{"formula": "Pt₃Au", "sg": "Pm3̄m", "xc": "r²SCAN", "average volume per atom [Å³/atom]": 15.8}